Ga2Si2P3Br3, freestanding sheet | N12-SX (remark: doubtful) | ionization energy 6.37 eV
NiCo2RuGe4 (Pm) | DFT (PBEsol) | cell volume per atom 13.3 A^3/atom
Au4Ni3 (I4/mmm), spins alternating (100) planes | DFT (PBEsol) | cell volume per atom 14.1 A^3/atom
HfGaAlMgO6 (R3) | r²SCAN+rVV10 | conduction-band effective mass 0.42 mₑ
Nb2VHfN2 (Amm2) | DFT-LDA (remark: doubtful: it includes the strain energy of another functional's geometry) | heat of formation -1.33 eV atom⁻¹
Ni2AuSn (P4/mmm) | MACE-MPA-0 (machine-learned potential) | softest optical mode frequency at q = 0 (negative if unstable) 76.21 cm-1
manganese aluminum (Pm-3m), +1.5% uniaxial strain along [111], other dimensions held | WC | average DOS within approximately ±0.2 eV of the Fermi level 1.037 states/eV per atom | ⟨v_F⟩ 2.610 10⁵ m/s | spin polarization P close to the Fermi level -81.14 % | largest on-site spin moment 1.839 Bohr magnetons | energy relative to the unstrained structure 2.610 meV/atom | uniaxial tensile stress (negative in compression) 4.394 GPa [expt.: unstrained MnAl (τ, P4/mmm): ordered moment = 1.94 μB (for Mn)]
In4Au5AgSb4 (P-1), at 1.5 GPa | r2SCAN meta-GGA | average DOS within approximately ±0.4 eV of the Fermi level 0.361 states/eV per atom
HgPb2Sn2S5 (Cm), on the lattice of Sn2Pb2HgSe5 | HSE06 hybrid DFT (remark: doubtful: a control may not isolate what it is meant to, or may not be quite as described) | calculated min. direct gap 0.914 eV
NiNa2O2 (Immm), -1% biaxial strain in the (100) plane | DFT (PBEsol) | calculated band gap 0.56 eV
AlAgZr (P-62m) | r2SCAN meta-GGA | second-order elastic constant C33 174.6 GPa | second-order elastic constant C44 76.55 GPa | ν (Hill average) 0.292 | polycrystalline longitudinal elastic wave velocity v_l 5.465 km/s | transverse wave speed c_T in a polycrystalline solid 2.962 km/s | elastic-constant Debye temperature T_D 370.7 K
zinc metaborate (I4/m) | MACE-MPA-0 (machine-learned potential) | heat of formation -2.14 eV atom⁻¹
Ba5AuZn4 (P4/mmm), +1.5% uniaxial strain along [100] | r2SCAN meta-GGA | unit-cell parameter c 20.46 angstrom | ρ_calc 5.652 g/cm^3 | ⟨d_NN⟩ 3.507 angstrom | minimum distance from Au to its nearest neighbors 3.476 angstrom | longest Au–X distance (X = first-shell neighbor) 3.476 angstrom | strain averaged over the two transverse directions -0.395 %
ThNaKCl6 (Cm) | DFT (PBEsol) | cell volume per atom 32.4 A^3/atom
Pd2PtMn3 (P4/mmm) | PET-OMat-S (machine-learned potential) (remark: not the ground state) | B_0 120 GPa
LuSe5 (Cmcm), on the lattice of ScSe5 | v2-sregTM | average DOS within approximately ±0.4 eV of the Fermi level 0.351 states/eV per atom
C14H4S12 (P-1), +2% uniaxial strain along [010] | rVV10 | energy relative to the unstrained structure 0.456 meV/atom | uniaxial tensile stress (negative in compression) 0.421 GPa
pyrochlore bismuth iridate, +1.5% biaxial strain in the (111) plane, other dimensions held | DFT-LDA | average DOS within approximately ±0.4 eV of the Fermi level 0.358 states/eV per atom
TiV2HfN2 (Pm) | SevenNet-l3i5 (machine-learned potential) (remark: doubtful: it relaxed to a cell whose proportions differ from the given one's by over 8%) | heat of formation -1.08 eV atom⁻¹
MgCd2Sn2Se5 (R-3m) | r2SCAN meta-GGA | unit-cell parameter a 4.089 angstrom | unit-cell parameter c 50.20 angstrom | ρ_calc 6.039 g/cm^3 | ⟨d_NN⟩ 2.875 angstrom
AuTi4AsO2 (P-6m2) | MACE-MPA-0 (machine-learned potential) (remark: doubtful: it relaxed to a cell whose proportions differ from the given one's by over 8%; without LO-TO splitting) | ω_max(Γ) 308 cm-1
PbCaCl4 (C2/m) | HSE06 hybrid DFT | calculated band gap 4.58 eV
Pt3OsY2Si4 (P-4m2), +2.4% biaxial strain in the (001) plane | PET-OMat-S (machine-learned potential) | energy relative to the unstrained structure 12.53 meV/atom | mean in-plane stress σ_∥ (positive = tensile) 4.781 GPa
wurtzite-stannite copper zinc silicon selenide, at 1.5 GPa | HSE06 hybrid DFT | calculated min. direct gap 1.795 eV | 50th-percentile optical transition energy 6.157 eV [expt.: Cu2ZnSiSe4 (wurtz-stannite, Pmn21) at ambient pressure: smallest direct gap = 2.35 eV (300 K)]
sodium thiochromite (P-3m1) | PBEsol+U+SOC | largest on-site spin moment 3.228 Bohr magnetons | maximum absolute m_orb over all atomic sites 0.022 Bohr magnetons [expt.: NaCrS2 (R-3m): ordered moment = 2.48 μB (for Cr, powder neutron diffraction)]
Cu4CdS5 (I-4), on the lattice of MnCu4S5 | DFT (PBEsol) | average DOS within approximately ±0.2 eV of the Fermi level 0.643 states/eV per atom
methane (I-43m) | r²SCAN+D3(BJ) | calculated min. direct gap 8.563 eV
LiAgPb2Cl6 (R3) | r2SCAN meta-GGA | lowest photon energy hν with α ≥ 10 μm⁻¹ 3.925 eV | spectral reflectance at 589 nm 12.79 % | real part of the complex refractive index at 589 nm 2.114 | imaginary refractive index (589 nm) 0.000 | real part of the complex refractive index at 193 nm 1.869 | imaginary refractive index (193 nm) 1.394
AlMn3Ta2 (P4/mmm), -2.4% biaxial strain in the (110) plane | rMS-RPBEl | cell volume per atom 13.2 A^3/atom
RhSr2PbO5 (Immm) | PET-MAD-S 1.6 (machine-learned potential) | softest optical mode frequency at q = 0 (negative if unstable) -139.7 cm-1
Cu2Ag (I4/mmm) | DFT (PBEsol) | heat of formation 0.07 eV atom⁻¹
Ti5Sc3P8 (R-3m) | r2SCAN meta-GGA | ρ_calc 3.888 g/cm^3 | ⟨d_NN⟩ 2.527 angstrom | unit-cell parameter a 7.203 angstrom | unit-cell parameter c 17.74 angstrom | average distance from the P site to its 6 nearest neighbors 2.552 angstrom